G₀W₀@r2SCAN, before the exciton run on Ag3AsSe4 (space group Pmn21) finished: calculated G0W0 band gap without excitonic effects = 0.84 eV
DFT (r2SCAN) run on Gd-Mg-Ni compound GdMgNi4 (space group F-43m) finished: shear modulus G = 61 GPa, Young's modulus E = 159 GPa